Crystal & Case & Theory & off-center displacement of B (charge state 0) [angstrom] \\
\hline
3C-SiC & B dopant on a Si site & DD-RSH-CAM & 0.30 \\